Simulation summary

[DD-PBE0 on HSE06 geometries] cubic diamond (carbon), substitutional Fe atom, charge -1, spin 1/2, about C3v symmetry, nucleus: C with 4 C at 1.54 to 1.55 Å, 3.04 Å from the atom with the most spin, mean of 3 alike: isotropic ¹³C hyperfine coupling a = 5.01 MHz, axial ¹³C hyperfine coupling b (A∥ = a + 2b) = 0.73 MHz, net spin on the atom (in its Voronoi cell) = 0.002 electrons
[PBEsol on HSE06 geometries] monoclinic zirconia, pair made of Ca on the Zr site and Ta on the Zr site, charge 0, spin 1/2, about C1 symmetry, nucleus: Ta with 7 O at 1.85 to 2.27 Å, part of the defect, 4.4 Å from the atom with the most spin (remark: transition-metal guests' couplings missed their lab check; this charge is never the stable one; the PAW potential made test molecules' isotropic parts too large; the isotropic part lacks core polarization): isotropic ¹⁸¹Ta hyperfine coupling a = -1.41 MHz
[HSE06 ΔSCF] amorphous HfO2 on amorphous In3GaZn2O8, O atom (bonded to 1 H at 0.97 Å and 2 Hf at 2.18 to 2.25 Å; bonded to the added H; 1.1 Å into the amorphous HfO2 from the interface) at an O vacancy with added 2 H (charge +4; 0.3 Å into the amorphous In3GaZn2O8 from the interface) in a stack (remark: atoms' shifts narrowly missed their lab check; one small model of the interface; includes a wider rearrangement of the stack; the passivant doesn't stay bonded at the defect): core-level O 1s binding-energy shift (relative to the mean line inside the amorphous HfO2 without the defect) = 1.99 eV
[rev-vdW-DF2//r²SCAN+rVV10] CoSi₂(111) with Si–Co–Si trilayer termination and 3.6 Cl atoms nm⁻² adsorbed on the initially clean surface, reaction HCl(g) → Cl(surface) + 1/2 H2(g), cell area 1.10 nm² (remark: not checked against measurements): mean reaction energy (from zero up to this coverage) = -1.06 eV